DFT results

crystal  case  method  remark  barrier to migrate 10 Å from its lowest site [eV]
added Li atom in a-SiN:H (H content 20 at.%)  q = +1, mean over supercells  r2SCAN+rVV10 on r2SCAN geometries  not checked against measurements; the glass is a bond-switching model  1.14
an extra Sc atom in amorphous SiO2  charge +1, mean over cells  PBEsol on r2SCAN geometries  the same calculation in r2SCAN missed its lab check; a learned potential made the glass; an electronic state is unsure; a lower path may be missing  2.79